Crystal  Space group  System  Method  Result
Zr₃Co₂PdAl₃  P6̄2m  (101̄0) surface, 6.0 Å film  HSE  density of states within about 0.2 eV of the Fermi level 0.729 states/eV per atom
Co₄AgSe₈  F4̄3m  (001) surface, 10.0 Å film  r²SCAN  density of states within about 0.2 eV of the Fermi level 0.544 states/eV per atom
TaNbMo₂  Cmm2  -  BEEF-vdW  density of states within about 0.2 eV of the Fermi level 0.706 states/eV per atom; mean Fermi velocity 5.738 10⁵ m/s
VNi₂Zn  P4/mmm  (110) surface, 7.2 Å film  r²SCAN  density of states within about 0.2 eV of the Fermi level 0.924 states/eV per atom